CoGeTe in Pbca
functional: r2SCAN
volume: 17.8 Å³ per atom